MACE-MPA-0 (machine-learned potential) predicts that a neutral Co monovacancy (v_{Co}) in VFeCoGa in F-43m (32-atom supercell, referenced to the pure elements) has an energy of formation of 0.9 eV.
r²SCAN+SOC predicts that a neutral Ca interstitial (Caᵢ) in Ca₂Pt₄Zn₃Ga in P-4m2 (30-atom supercell, referenced to the pure elements) (remark: doubtful: it includes the strain energy of another functional's geometry) has an energy of formation of 2.2 eV.
DFT (PBEsol) gives a neutral Cu vacancy in RuCo2CuAl4 in R-3m (32-atom cell, from the pure elements) an energy of formation of 0.4 eV.
MACE-MPA-0 (machine-learned potential) predicts that neutral antisite Ga on the P sublattice (Ga_{P}) (site 6 of 6) in Ga₂Al₂P₃As in P1 (32-atom supercell, referenced to the pure elements) has an energy of formation of 2.4 eV.
DFT (PBEsol) gives a neutral Au vacancy in Heusler ZrAu2In in Fm-3m (32-atom cell, from the pure elements) an energy of formation of 0.9 eV.
DFT-LDA predicts that a neutral Ti monovacancy (V_{Ti}) (site 2 of 3) in Ti₅In₆ in Immm (supercell of 33 atoms, under titanium-rich conditions) (remark: doubtful: it includes the strain energy of another functional's geometry) has an energy of formation of -0.2 eV.
HSE06 hybrid DFT predicts that a neutral In-on-Pt antisite in Rh2PtIn in I4/mmm (32-atom cell, from the pure elements) (remark: doubtful: it includes the strain energy of another functional's geometry) has an energy of formation of -1.2 eV.
MACE-MPA-0 (machine-learned potential) gives a neutral N interstitial in Ag2Cu in P4/mmm (24-atom cell, Ag-rich) an energy of formation of 1.8 eV.
DFT (PBEsol) predicts that a neutral Li interstitial in AgAlSiTe4 in I-4 (35-atom cell, from the pure elements) has an energy of formation of -0.2 eV.
PET-OMat-S (machine-learned potential) predicts that a neutral Pd monovacancy (V_{Pd}) (site 2 of 2) in Ba₅Pd₂Sn in Fmmm (32-atom supercell, referenced to the pure elements) has an energy of formation of 1.4 eV.
optB88-vdW gives a neutral Nb vacancy in NbSiC2 in Pmn21 (32-atom cell, from the pure elements) (remark: doubtful: it includes the strain energy of another functional's geometry) an energy of formation of 2.5 eV.
DFT (PBEsol) gives neutral antisite Zn on the Cu sublattice (Zn_{Cu}) (site 3 of 4) in Cu₉ZnGa₂ in P4/mmm (48-atom supercell, referenced to the pure elements) an energy of formation of 0.1 eV.
r2SCAN meta-GGA gives a neutral In vacancy (site 3 of 3) in In3GaAl3P7 in Imm2 (28-atom cell, from the pure elements) an energy of formation of 4.8 eV.
DFT (PBEsol) gives a neutral In-on-Sc antisite (site 2 of 3) in Y2Sc3InN6 in Pm (24-atom cell, from the pure elements) an energy of formation of 4.4 eV.
r²SCAN+rVV10 gives neutral antisite Ti on the Rh sublattice (Ti_{Rh}) in TiRhCo₂ in P4/mmm (32-atom supercell, referenced to the pure elements) (remark: doubtful: the cells may be in different spin or electronic states, so their differences needn't come from the stated change) an energy of formation of 0.5 eV.
DFT (PBEsol) gives a neutral Pb-on-Te antisite in rock-salt PbTe in Fm-3m (32-atom cell, Te-rich) (remark: doubtful) an energy of formation of 2.6 eV.
HSE06 hybrid DFT predicts that neutral antisite Ag on the Al sublattice (Ag_{Al}) (next to 8 Al and 4 Ti) in TiAgCuAl₉ in P4mm (24-atom supercell, referenced to the pure elements) (remark: doubtful: it includes the strain energy of another functional's geometry) has an energy of formation of 0.7 eV.
DFT (PBEsol) predicts that a neutral Bi monovacancy (V_{Bi}) in Y₅Ni₂Bi in Fmmm (32-atom supercell, referenced to the pure elements) has an energy of formation of 3.0 eV.
r²SCAN+SOC gives neutral antisite Mo on the Ta sublattice (Mo_{Ta}) in TaNb₂W₄Mo in Pmmm (32-atom supercell, referenced to the pure elements) an energy of formation of 0.0 eV.
OFR2 gives a neutral Ca vacancy in SrCaIr2Si2 in P4mm (24-atom cell, from the pure elements) (remark: doubtful: it includes the strain energy of another functional's geometry) an energy of formation of 2.3 eV.
r2SCAN meta-GGA gives a neutral Sb vacancy in LaPtSbO6 in P312 (54-atom cell, from the pure elements) an energy of formation of 10.8 eV.
r²SCAN+D3(BJ) gives a neutral Te monovacancy (V_{Te}) in a sheet of GeTiTe₃ (30-atom supercell, referenced to the pure elements) (remark: doubtful: it includes the strain energy of another functional's geometry) an energy of formation of 0.8 eV.
r²SCAN+rVV10 predicts that a neutral In monovacancy (V_{In}) in AgInSn in P2/m (24-atom supercell, referenced to the pure elements) has an energy of formation of 0.8 eV.
HSE06 hybrid DFT predicts that a neutral Pb monovacancy (V_{Pb}) (site 2 of 2) in KNaPb₂Br₆ in R3 (30-atom supercell, referenced to the pure elements) (remark: doubtful: it includes the strain energy of another functional's geometry) has an energy of formation of 4.0 eV.